First-principles data

Q: What does r2SCAN+rVV10 give for the reaction Si-H* + SiH2(NHtBu)2 → Si-NHtBu* + SiH3(NHtBu) (ligand's swap with surface hydrogen) on dimerized silicon (100)-(2×1) with one Si–H bond per dimer atom (1.18 nm² cell)?
A: The newly formed Si–N bond distance in the final state is 1.73 angstrom.

Task: estimate the r2SCAN+rVV10 result for the reaction O-SiH(NMe2)2* + Me2NNH2 → O-SiH(NMe2)(NHNMe2)* + HNMe2 (co-reactant's ligand exchange; following O-H* + SiH(NMe2)3 → O-SiH(NMe2)2* + HNMe2; the grafted Si is bonded to one O of the surface) on α-cristobalite SiO2(101) surface with 4.9 single silanol groups/nm² (1.63 nm² cell).
Answer: newly formed Si–N bond distance in the final state 1.74 angstrom and newly formed H–O bond distance in the final state 1.00 angstrom